DFT results

hafnium ditelluride (HfTe2) (P-3m1, trigonal) by vdW-DF-cx -> total magnetic moment per atom 0.00 Bohr magnetons per atom
Hf5Zr2N2 (C2/m) by PBEsol -> total magnetic moment per atom 0.00 Bohr magnetons per atom
Pr24Mg7Hf (P4/mmm, tetragonal) by r2SCAN (remark: 4f moments left out) -> total magnetic moment per atom 0.00 Bohr magnetons per atom
HfCuSi (I4/mmm) by r2SCAN -> total magnetic moment per atom 0.00 Bohr magnetons per atom
CaNi4Sn2 (I4/mcm) by r2SCAN -> total magnetic moment per atom 0.00 Bohr magnetons per atom
ZrCo2Si2 (I4/mmm, tetragonal) by r2SCAN -> total magnetic moment per atom 0.00 Bohr magnetons per atom
indium(I) iodide (InI) (Cmcm, orthorhombic) by r2SCAN+rVV10 -> total magnetic moment per atom 0.00 Bohr magnetons per atom
Zn3Mo2O9 (P2_1/m, monoclinic) by r2SCAN+U -> total magnetic moment per atom 0.00 Bohr magnetons per atom
W5N6 (P63/mcm) by OFR2 -> total magnetic moment per atom 0.00 Bohr magnetons per atom
MgTi35 (P-6m2, hexagonal) by r2SCAN -> total magnetic moment per atom 0.00 Bohr magnetons per atom
L21 Pd2TiIn by r2SCAN+rVV10 -> total magnetic moment per atom 0.00 Bohr magnetons per atom
HfPtZn2 (F-43m, cubic) by r2SCAN -> total magnetic moment per atom 0.00 Bohr magnetons per atom
Cs3GeSe3 (C2/c, monoclinic) by r2SCAN+rVV10 -> total magnetic moment per atom 0.00 Bohr magnetons per atom
La3Ni3Zn (Cmcm, orthorhombic) by r2SCAN+rVV10 -> total magnetic moment per atom 0.00 Bohr magnetons per atom
Ca3PdCu (R3, rhombohedral) by r2SCAN -> total magnetic moment per atom 0.00 Bohr magnetons per atom
ZnZrN2 (Pna2_1, orthorhombic) by r2SCAN -> total magnetic moment per atom 0.00 Bohr magnetons per atom
Al4C2SeS (I-4) by HSE06 -> total magnetic moment per atom 0.00 Bohr magnetons per atom
FeCo5Ge3 (P63/mcm) by r2SCAN -> total magnetic moment per atom 0.50 Bohr magnetons per atom
beta-MoSi2 (P6222) by HSE06 -> total magnetic moment per atom 0.00 Bohr magnetons per atom
Sc5S2 (C2/c, monoclinic) by r2SCAN+rVV10 -> total magnetic moment per atom 0.00 Bohr magnetons per atom
Ti10CuSn6 (P-31m, trigonal) by r2SCAN (remark: the magnetic order is undecided) -> total magnetic moment per atom 0.00 Bohr magnetons per atom
Sr17CaCu18P18 (P-3m1, trigonal) by HSE06 -> total magnetic moment per atom 0.00 Bohr magnetons per atom
vanadium antimonate (VSbO4) (Pbcn, orthorhombic) by r2SCAN -> total magnetic moment per atom 0.00 Bohr magnetons per atom
Cd11Zn4AuTe16 (I-42m, tetragonal) by r2SCAN+rVV10 -> total magnetic moment per atom 0.00 Bohr magnetons per atom
La5Ge3 (P6_3/mcm, hexagonal) by PBEsol -> total magnetic moment per atom 0.00 Bohr magnetons per atom
Zr3GeO (Cmcm, orthorhombic) by r2SCAN -> total magnetic moment per atom 0.00 Bohr magnetons per atom
CoPt15Se16 (Fmmm, orthorhombic) by r2SCAN (remark: the magnetic order is undecided) -> total magnetic moment per atom 0.03 Bohr magnetons per atom
CuInTeS (Cc) by r2SCAN+rVV10 -> total magnetic moment per atom 0.00 Bohr magnetons per atom
γ-LiAlSiO4 by r2SCAN -> total magnetic moment per atom 0.00 Bohr magnetons per atom
Zr2TiC3 (P-3m1, trigonal) by r2SCAN -> total magnetic moment per atom 0.00 Bohr magnetons per atom
Sc2Ni (Fd-3m) by r2SCAN -> total magnetic moment per atom 0.00 Bohr magnetons per atom
Ag9Si2O8(NO3) (P1) by r2SCAN -> total magnetic moment per atom 0.00 Bohr magnetons per atom